Simulation summary

We ran DFT (r2SCAN) on arsenopyrite-type RhP2 (space group No. 14) and found that its mean distance between the rhodium site and the 5 closest atoms is 2.441 angstrom.